Calculated properties

With hybrid DFT (HSE06), we obtain for an O vacancy near the interface of HfO2 on GaAs(110) (2.0 Å into the amorphous HfO2 from interface 1, the upper (110) face of GaAs against HfO2, at a site bonded to 3 Hf) (remark: one site in one model; a lower structure may be missing; this method missed its lab check) a trap energy ET − Ev in GaAs band-edge reference, vertical transition +2 → +1 of 1.22 eV, an E_rel (q: +2 → +1, after the vertical transition) of 0.96 eV, a trap energy ET − Ev in GaAs band-edge reference, vertical transition +1 → +2 of -0.42 eV, an E_rel (q: +1 → +2, after the vertical transition) of 0.69 eV and a 1D configuration coordinate offset ΔQ, charge states +2/+1 of 5.7 amu^½ Å.